A Cr-for-Mo substitution in 2H-MoSe2 (space group No. 194) was studied in r²SCAN+rVV10 with HSE06 band edges (remark: this method missed its lab check), where its lowest stable charge state q equals -1 e.
Within scalar-relativistic r²SCAN, the oxygen–lanthanum neutral-atom pair in isolation (most stable electronic state found) is found to have an energy separation of the two lowest-lying electronic configurations found at an internuclear distance of 0.9 Å of 0.53 eV, an energy separation of the two lowest-lying electronic configurations found at an internuclear distance of 1 Å of 0.67 eV, an energy separation of the two lowest-lying electronic configurations found at an internuclear distance of 1.1 Å of 0.75 eV, an energy separation of the two lowest-lying electronic configurations found at an internuclear distance of 1.2 Å of 0.83 eV, an energy separation of the two lowest-lying electronic configurations found at an internuclear distance of 1.3 Å of 0.88 eV and an energy separation of the two lowest-lying electronic configurations found at an internuclear distance of 1.5 Å of 0.92 eV.
A surface Ni atom (bonded to 4 Si, and to O of the adsorbate; 0.1 Å above the adsorbate-free surface's top heavy atom) beside intact adsorbed CF3COOH on clean NiSi(010) (Pnma setting, b the shortest axis) (areal coverage of 0.89 per square nanometer) was studied in PBEsol ΔSCF on r²SCAN+rVV10 geometries (remark: its lab check passed, but had no case like this; the thin slab distorts; the surface is metastable, as it has a lower form; at best metastable, as a reacted form is lower), where its Ni 2p3/2 BE shift from the substrate signal equals -0.94 eV.
Within B2GP-PLYP-D3(BJ)//ωB97X-D3(BJ), Cl⁻ formation from gaseous Ti(GeH3)Cl3 by electron-induced ion-pair dissociation, leaving a rearranged Ti(GeH3)Cl2⁺ fragment (remark: not checked against measurements; a ground state's spin is unsure) is found to have a thermochemical onset at 0 K of 8.52 eV.
A Na-for-Hf substitution in monoclinic HfO2 (space group No. 14) (spin-polarized, total moment 3 μB at charge state +2 and 2 μB at charge state +1) was studied in DFT (r2SCAN) (remark: the spin is unsure; the same atoms are lower as another defect; one charge would lose its carrier to a band; the host also self-traps holes; from an extrapolated curve; such barriers missed their lab check, and real ones can be far lower), where its classical hole-capture energy barrier from the crossing of the configuration-coordinate curves, initial charge +1 equals 0.32 eV and its Marcus barrier height for hole trapping at the defect with charge +1 equals 0.32 eV.
the gas-phase reaction BiMeCl2 → BiCl2 + Me was studied in CCSD(T)//PBE0-D3(BJ) (remark: not checked against measurements), where its bond-breaking enthalpy at 298 K equals 211.3 kJ/mol.
Within DFT (LDA), wurtzite Al0.75Sc0.25N:O with 6.25% anion-site substitution and 2.08% of cation sites vacant for charge compensation (zero stress, single Al35Sc12N45O3 SQS, lowest-energy unconstrained switching path found, 48 f.u. reversed) (remark: not checked against measurements) is found to have a switching barrier Eb of 69.5 meV per formula unit.
non-defect Hf-O bond near the interface of a-InGa3Zn2O8 covered by a-HfO2 (1.6 Å into the amorphous HfO2 from interface 2, total charge 0, reaction: Hf-O + HF → Hf-F + H-O) was studied in RPBE (remark: one path at one site in one model; the start was held apart, and is no minimum; not checked against measurements), where its energy of the initial state with respect to the neutral site plus free HF equals 1.50 eV.
gaseous ZnMe2(thf) (name: dimethyl(tetrahydrofuran)zinc) was studied in ωB97X-D3(BJ), where its distance from central Zn to ligand C equals 1.963 Å, its Zn–O interatomic distance equals 2.353 Å, its ∠C–Zn–C equals 163 ° and its bond angle ∠(C–Zn–O) equals 99 °.
the aqueous reaction CH3C(O)OOH + SiF3(Si(SiH3)3) → CH3COOH + SiF3(OSi(SiH3)3) (1 M in pure H2O, no dissociation, no explicit solvent waters) was studied in ωB97M-V/SMD//B3LYP-D4 (remark: checked against only a few measurements), where its change in Gibbs energy on reaction at 25 °C equals -500.3 kJ/mol and its Eel(products) − Eel(reactants) equals -505.8 kJ/mol.
W(N(CH3)2)2 adsorbed on Si-terminated tetragonal WSi2(112) was studied in optB88-vdW//rev-vdW-DF2 (remark: the same calculation in rev-vdW-DF2 missed its lab check), where its formation energy referenced to solid W and gas-phase CH4, NH3 and H2 equals 1.86 eV.
A Mg-for-In substitution in InP (charge state -1) was studied in hybrid DFT (HSE06), where its distance between Mg and its 4 nearest P neighbours equals 2.53 Å and its Mg–P stretching force constant for the 4 nearest P neighbors equals 4.2 eV/Å².
The reaction O-H* + SiPh(OMe)3 → O-SiPh(OMe)2* + MeOH (first ligand exchange) on hydroxylated α-Al2O3(0001), with 15.3 bridging OH per nm² (1.37 nm² cell) was studied in RPBE//r²SCAN+rVV10 (remark: r2SCAN+rVV10 missed its lab check on barriers; a higher saddle may lie on the way), where its surface reaction barrier from the adsorbed reactant, E_act equals 2.04 eV, its ΔETS with reactants at infinite separation as reference equals 2.48 eV, its Ea,rev (from adsorbed products) equals 1.92 eV and its effective energy barrier including the desorption step (largest climb from any state to any later state) equals 2.48 eV.
A Zn atom (bonded to 3 O at 1.85 to 2.01 Å) in a-InGaZnO4 (cooling rate 270 K/ps) (pristine, quenched model 1) was studied in r²SCAN with semicore states (remark: such values missed their lab check; a learned potential made the glass), where its electric quadrupole interaction constant C_Q(⁶⁷Zn) equals 52.2 MHz.
An O atom (bonded to 1 Ga and 3 Zn; 2.54 Å from the defect) at interstitial H (charge +1; as a hydroxyl; nearest metals Ga at 2.5 Å, Zn at 2.6 Å, Zn at 2.6 Å, Ga at 2.7 Å and In at 2.7 Å) in a-InGaZnO (In:Ga:Zn = 1:1:2) was studied in LAK on r²SCAN geometries (remark: such values missed their lab check; a learned potential made the glass), where its ¹⁷O quadrupolar coupling constant C_Q equals -1.24 MHz.
An F atom (bonded to Mo, and to Mo of the surface) of intact adsorbed MoF6 on Mo(110)-(2×1)-O (θ = 1/2, 3-fold hollow sites) (areal coverage of 0.89 per square nanometer) was studied in PBEsol ΔSCF on r²SCAN+rVV10 geometries (remark: its lab check passed, but had no case like this; partly dissociated, with a bond stretched by over 18%; at best metastable, as a reacted form is lower; a bond of the surface opens), where its F 1s binding energy (referenced to the Fermi level, calibrated to one measured line) equals 684.73 eV.
Within DFT (r2SCAN), N occupying the oxygen site in amorphous 4:2:3 In-Ga-Zn oxide (oxygen site, original nearest neighbors: Ga 1.80 Å, Zn 1.89 Å, In 2.14 Å) (remark: a learned potential made the glass; not checked against measurements, and a related check on crystals missed; one site in one model) is found to have a (1+/1-) defect level above the top of the valence band of 0.49 eV.
An O atom (bonded to 1 In and 3 Zn; 3.15 Å from the defect) at an O vacancy holding one H (charge -1; as H on metal; the missing O was bonded to 4 Zn; nearest metals Zn at 1.9 Å, Zn at 2.1 Å, Zn at 2.1 Å, Zn at 2.8 Å and Zn at 3.0 Å) in a-InGaZnO (In:Ga:Zn = 1:1:4) was studied in DFT (r2SCAN) (remark: not checked against measurements; a learned potential made the glass; it may ionize in a larger cell; metals trap two of the electrons, and in HSE06 such forms are almost never as stable as charge +1; without the cell's charged background, about 0.2 eV higher per unit of positive charge; with the core hole its sign may differ), where its initial-state contribution to the O 1s binding energy shift from the average over O atoms in the defect-free film equals -0.17 eV and its O 1s binding energy shift in the initial-state approximation, relative to the same atom without the defect equals -0.08 eV.
Within r²SCAN-D4//PBE0-D3(BJ), the gas-phase reaction CH3NHCN → CH3 + NHCN is found to have an enthalpy of reaction at 298 K of 274.5 kJ/mol.
Within DFT (PBEsol), wurtzite Al0.83Sc0.17N with Lu on 2.08% of the cation sites (stress-free, one quasi-random Al39Sc8LuN48 cell, single domain) (remark: not checked against measurements) is found to have an e33 of 2.04 C m⁻², an e31 of -0.70 C m⁻², an e15 of -0.32 C m⁻² and a thin-film piezoelectric stress constant e31,f (clamped) of -1.70 C m⁻².
The initial uptake of HfCl4 after the inhibitor trimethylamine (100 Pa; a full layer wherever it stays) on bare Ru(0001) versus amorphous HfO2 with 6.7 OH per nm² (precursor at 10 Pa) was studied in transition-state theory on optB88-vdW//r²SCAN+rVV10 (no better than guessing on published processes) (remark: r2SCAN+rVV10 missed its lab check on sticking probabilities; first steps on ideal surfaces, not a film's selectivity; one patch of a glass that a learned potential made; this approach missed its lab check on selectivity; uptake on HfO2 may be too high; uptake on Ru(0001) is rough), where its log10(R_Ru(0001)/R_HfO2) for uptake at 150 °C equals -1.0 and its log10(R_Ru(0001)/R_HfO2) for uptake at 250 °C equals -1.9.
Within r²SCAN+rVV10, the reaction N-AlMeCl* + H → N-AlCl(CH2)* + H2 (hydrogen abstraction by a radical; following N-H* + AlMe2Cl → N-AlMeCl* + CH4; the grafted Al is bonded to one N and one NH2 of the surface) on AlN(10-10) with every surface Al capped by one NH2 and every surface N by one H (in-plane supercell area of 0.93 nm²) (remark: not checked against measurements) is found to have an E(TS) − E(adsorbed reactants) of 0.26 eV, a saddle-point energy relative to the reactant asymptote of 0.07 eV, an activation barrier for the reverse reaction, starting from the adsorbed products of 0.40 eV and an overall Ea (max. rise from any state to a later state, incl. desorption) of 0.26 eV.
Ti on B's site in BN (space group F-43m) (charge +1, no free-carrier scattering, 1e20 defects/cm³) was studied in r²SCAN + T-matrix and Boltzmann transport (remark: this method missed its lab check on dopants that give free carriers; the defect's scattering is probably a little low), where its phonon thermal conductivity at 200 K equals 480 W/(m K), its phonon thermal conductivity at 400 K equals 288 W/(m K) and its phonon thermal conductivity at 600 K equals 246 W/(m K).
the reaction C2H2* → 2 CH* on Si-terminated C54-TiSi2(111) was studied in optB88-vdW//rev-vdW-DF2 (remark: the same calculation in rev-vdW-DF2 missed its lab check), where its forward barrier Ea,fwd, referenced to the adsorbed reactant equals 1.27 eV and its transition-state level on the energy profile, with the gas-phase reactant as zero equals -1.16 eV.